Compound & Space group & Functional & Result \\
\hline
FrScF$_{4}$ & Cmcm, orthorhombic & r2SCAN & average Bader volume per Fr atom 39.5 Å³; average Bader volume per Sc atom 8.2 Å³; average Bader volume per F atom 16.8 Å³ \\
C$_{6}$H$_{6}$N$_{2}$O$_{4}$ & Pc, monoclinic & r²SCAN+rVV10 & average Bader volume per C atom 7.0 Å³; average Bader volume per H atom 4.1 Å³; average Bader volume per O atom 16.9 Å³; average Bader volume per N atom 12.2 Å³ \\
Zr$_{2}$CuIn & P4/mmm, tetragonal & r2SCAN & average Bader volume per Zr atom 17.0 Å³; average Bader volume per Cu atom 18.9 Å³; average Bader volume per In atom 25.0 Å³ \\
Sc5HfAl4 & P4/mmm & r2SCAN & average Bader volume per Sc atom 12.8 Å³; average Bader volume per Hf atom 31.0 Å³; average Bader volume per Al atom 26.3 Å³ \\
RuO2 & P42/mnm & r2SCAN & average Bader volume per Ru atom 10.7 Å³; average Bader volume per O atom 10.4 Å³ \\
Mn$_{2}$RhIr$_{6}$ & C2/m, monoclinic & r2SCAN & average Bader volume per Mn atom 9.4 Å³; average Bader volume per Rh atom 14.1 Å³; average Bader volume per Ir atom 15.5 Å³ \\
Sr$_{2}$Zn$_{3}$Ga$_{4}$Ge & P$\bar{4}$m2, tetragonal & r2SCAN & average Bader volume per Sr atom 19.1 Å³; average Bader volume per Zn atom 19.1 Å³; average Bader volume per Ga atom 21.3 Å³; average Bader volume per Ge atom 23.4 Å³ \\
Sc2Zr & C2/c & r2SCAN & average Bader volume per Sc atom 16.1 Å³; average Bader volume per Zr atom 40.2 Å³ \\